Computed values

When ZnMg₂Se₂Te (I-4m2, #119) (with the lattice vectors of Cd₂ZnSe₂Te) is calculated with DFT-PBEsol (remark: without LO-TO splitting), the highest phonon wavenumber at q = 0 (without LO–TO splitting) is 305 cm^-1. When HfCdN₂ (R-3m, #166) ((0001) in-plane biaxial strain of -1.6%) is calculated with DFT (r2SCAN) (remark: without LO-TO splitting), the highest phonon wavenumber at q = 0 (without LO–TO splitting) is 633 cm^-1.